DFT results

Task: estimate the LAK result for AlBP2 (space group C2/m) (at 8 GPa).
Answer: theoretical E_gap 0.00 eV

Task: estimate the PBE0 result for BC2N (space group P222_1) (-0.8% biaxial strain in the (010) plane).
Answer: theoretical E_gap 4.12 eV
Measurements on unstrained BC2N (phase not stated) find a band gap of 2.0 eV.